Compound & Space group & Theory & Remark & Conduction-band effective mass [mₑ] \\
\hline
Ta3VPt4Al4 & #215 & HISS & - & 0.30 \\
ZnIn2S2Se2 & #1 & optB88-vdW+U & - & 0.15 \\
Lu2TaNbO8 & #3 & WC & - & 4.14 \\
CuAlW2O8 & #15 & r2SCAN meta-GGA & - & 1.57 \\
AsSeF & #11 & rev-vdW-DF2 & - & 0.25 \\
CdZn2SSe2 & Cm & r2SCAN meta-GGA & - & 0.13 \\
K2SnCd2Te4 & #12 & DFT-LDA & - & 0.26 \\
GeHfO3 & #160 & v2-sregTM & - & 0.63 \\
KBiSSe & #160 & mTASK & - & 0.30 \\
Al4P2AsSb & Amm2 & r2SCAN meta-GGA & - & 0.28 \\
Ca2SCl2 & P-3m1 & HSE06+D3(BJ) & - & 0.59 \\
RbKZn2Sb2 & P-3m1 & r2SCAN meta-GGA & - & 0.08 \\
Ca3Zn3BiSb2H3 & R3 & MS0 & - & 0.23 \\
AlInSi2O7 & C2 & DFT-LDA & - & 0.45 \\
CdBe2STe2 & #21 & r2SCAN meta-GGA & - & 0.28 \\
FrAu2CuS2 & #12 & DFT (PBEsol) & - & 0.32 \\
LiSrAs & #194 & SOGGA11 & - & 0.21 \\
MgCd2Zn3Te6 & #8 & r2SCAN meta-GGA & - & 0.12 \\
SrGaTlS4 & #125 & r2SCAN meta-GGA & - & 0.34 \\
Ga4AlAs5 & #160 & r2SCAN+rVV10 & - & 0.06 \\
CaMg3C4N8 & R-3m & DFT (PBEsol) & - & 0.90 \\
Ca4ZnCuO6 & C2/m & DFT (PBEsol) & doubtful & 1.75 \\
Ga2Se3S2 & #8 & rVV10 & - & 0.19 \\
La2PbSnO6 & R-3 & r2SCAN meta-GGA & - & 0.94 \\